First-principles data

* Lu2SiSe (space group P4/mmm): DFT (PBEsol) ρ(300 K) 17 μΩ cm
* HfZrMoN2 (space group R3m): r2SCAN meta-GGA ρ(300 K) 58 μΩ cm
* B19 MoPt: r2SCAN meta-GGA ρ(300 K) 18 μΩ cm
* BaZnNiGa (space group R3m): r2SCAN meta-GGA ρ(300 K) 34 μΩ cm